First-principles data

Calculations on the reaction Ga-O-H* + InMe3 → Ga-O-InMe2* + CH4 (next cycle's ligand exchange; following O-H* + GaMe3 → O-GaMe2* + CH4 and then O-GaMe2* + H2O → O-GaMe(OH)* + CH4 and then O-GaMe(OH)* + H2O → O-Ga(OH)2* + CH4; the grafted Ga is bonded to one O and one OH of the surface) on α-cristobalite SiO2(101) with 4.9 single silanols per nm² (1.63 nm² cell) with HSE06-D3(BJ)//r2SCAN+rVV10 (remark: r2SCAN+rVV10 missed its lab check on barriers; the reference surface relaxed to a lower form; the starting fragment isn't quite the equation's) yield an activation barrier (from the adsorbed state) of 0.47 eV, a transition-state energy (relative to the separated reactants) of -0.57 eV and a reverse barrier (from the adsorbed products) of 1.22 eV.

With HSE06-D3(BJ)//r2SCAN+rVV10, we obtain for the etch step (*Ge)(*GeH)Ge(OH)2 + H2O(g) + H2O(g) → (*Ge)Ge(OH)3 + *GeH2 + H2O(g) (H2O breaking the Ge-Ge chain bond, with a second H2O as the proton's relay; once the site has reacted with 1 H2O) on hydrogen-terminated germanium (110) with one Ge-H bond per top-layer atom (1.36 nm² supercell) (remark: r2SCAN+rVV10 missed its lab check on barriers; a higher saddle may lie on the way; the saddle covers only a later part of the step) an activation barrier (from the adsorbed state) of 2.01 eV and a transition-state energy (relative to the separated reactants) of 1.10 eV.

Calculations on the etch step (*Si)2SiBr2 + HF(g) → (*Si)SiBr2F + *SiH (HF breaking the Si-Si back bond; once the site has reacted with 1 Br2) on Br-terminated Si(100)-(2×1) (one Br per dimer atom) (1.18 nm² supercell) with RPBE//r2SCAN+rVV10 (remark: r2SCAN+rVV10 missed its lab check on barriers; includes the strain of a crowded layer; one ligand starts as a bridge to another atom) yield an activation barrier (from the adsorbed state) of 2.05 eV, a transition-state energy (relative to the separated reactants) of 2.04 eV and a reverse barrier of 2.17 eV.